First-principles data

Compound  System  Functional  Remark  Result
BCl3 adsorbed on Cu(111)  -  detailed balance with unit sticking on rev-vdW-DF2  this method missed its lab check on binding energies  log10 of the rate constant for desorption in s⁻¹ at 200 °C 12.0; log10 of the rate constant for desorption in s⁻¹ at 300 °C 12.6; log10 of the rate constant for desorption in s⁻¹ at 400 °C 13.0
gas-phase reaction HN(CH3)2 + Si(CH3)(OSiH3)3 → CH4 + Si(OSiH3)3(N(CH3)2)  second reactant: a molecular model of a methyl; surface modeled: a low-k organosilicate  ωB97M-V//ωB97X-D3(BJ)  -  κ_Eck at 100 °C for the highest-lying TS 2.2; κ_Eck at 200 °C for the highest-lying TS 1.6; κ_Eck at 300 °C for the highest-lying TS 1.3; κ_Eck at 400 °C for the highest-lying TS 1.2